According to r²SCAN+rVV10, the reaction O-H* + O-Al(acac)2* → (O)2Al(acac)* + Hacac (later ligand exchange; following O-H* + Al(acac)3 → O-Al(acac)2* + Hacac; the grafted Al is bonded to one O of the surface) on amorphous SiO2 with 4.1 OH per nm² (1.45 nm² cell) (remark: may be largely strain; one patch of a glass that a learned potential made) has a zero-point correction to the reaction energy to the separated products of -0.01 eV.